First-principles data

1. AlI3 on Al/Ni-terminated NiAl(110) with preadsorbed Cp (3.7 nm⁻²), 1.64 nm² cell: optB88-vdW//rev-vdW-DF2 (remark: the same calculation in rev-vdW-DF2 missed its lab check on clean surfaces; an adsorbed state may be short-lived; it may split as it lands; the clean surface's cell may differ in width; it binds differently on the clean surface) change in adsorption energy from the clean surface (positive if weaker) 0.36 eV
2. magnesium cluster (n = 3) on a bare InP(110) substrate, lowest form found, unreacted with the surface: DFT-PBEsol (remark: the same calculation in r2SCAN+rVV10 missed its lab check; may include a change of the surface itself; the intact adatom is only metastable; the flat form isn't level) binding energy per atom against isolated adatoms (positive if bound) 0.01 eV, energy to detach one atom as an isolated adatom 0.47 eV